DFT results

compound, symmetry, case, theory, remark, work function Φ [eV]
monoclinic PdCu4, "C2/m, #12", "(010) facet, t_film = 5.5 Å", hybrid DFT (HSE06), "doubtful: the k-mesh, or the interpolation on it, may be too coarse", 4.41
hexagonal Sc6PdSi2, "P-62m, #189", "(10-10) facet, t_film = 6.3 Å", DFT (PBEsol), -, 3.05
tetragonal NbAu2, "I4/mmm, #139", "(001) facet, t_film = 6.0 Å", hybrid DFT (HSE06), -, 4.24
TaNbAgS4, P3m1, "sheet, 1 layer", r²SCAN+D3(BJ)-ATM, doubtful, 5.95
cubic Al12Si, "Im-3, #204", "(001) facet, t_film = 11.4 Å", DFT (r2SCAN), -, 4.09
Ca2PdAu, -, "(010) film, about 9 Å thick (on the ordered crystal's own axes)", DFT (r2SCAN), -, 3.01
orthorhombic ScZr2Fe, "Pnma, #62", "(100) facet, t_film = 9.4 Å", DFT (r2SCAN), -, 3.42
tetragonal Pd4SiP, "I41/amd, #141", "(110) facet, t_film = 6.0 Å", DFT (r2SCAN), -, 4.63